First-principles data

Al2Se3 (aluminum selenide) [R-3c, No. 167]
functional: HSE06
calculated smallest valence-to-conduction band gap at the same k-point: 2.330 eV
measured: Al2Se3 (wurtzite, P63mc): band gap = 3.1 eV (298 K)

TiSi2C3 [P3m1, No. 156], under 15 GPa
functional: GW (G0W0 from PBE)
calculated smallest valence-to-conduction band gap at the same k-point: 1.838 eV

Cs2Cd2SnTe4 [C2/m, No. 12], -2% uniaxial strain parallel to [100]
functional: TASK
calculated smallest valence-to-conduction band gap at the same k-point: 2.018 eV

ordered Mg0.5Cd0.5Te [P-4m2, No. 115], biaxial ε∥ = -1.2%, (001) plane
functional: HSE06
calculated smallest valence-to-conduction band gap at the same k-point: 2.310 eV
E_strain: 1.376 meV/atom
average in-plane normal stress (+ tensile, − compressive): -0.503 GPa

SnGeO4 [I-4m2], at 5 GPa
functional: LAK
calculated smallest valence-to-conduction band gap at the same k-point: 3.273 eV

AuGaI4 [I-4, No. 82], using the AgGaI4 cell parameters
functional: HSE06
calculated smallest valence-to-conduction band gap at the same k-point: 2.920 eV

Cs2NaAsBr6 [Fm-3m, No. 225]
functional: PBEsol
calculated smallest valence-to-conduction band gap at the same k-point: 2.649 eV

ordered KTa0.5Nb0.5O3 [Imm2, No. 44]
functional: HSE06
calculated smallest valence-to-conduction band gap at the same k-point: 3.563 eV